Calculated properties

1. am-InGaZnO4, In atom (bonded to 4 O; 3.32 Å from the defect) at an O vacancy (charge 0; the missing O was bonded to 2 Ga and 1 Zn; nearest metals Ga at 1.6 Å, Zn at 1.6 Å, Ga at 1.7 Å, Zn at 3.1 Å and In at 3.3 Å): LAK on r2SCAN geometries (remark: such values missed their lab check, which had only other elements; a learned potential made the glass) ¹¹⁵In NMR quadrupolar coupling parameter C_Q 171 MHz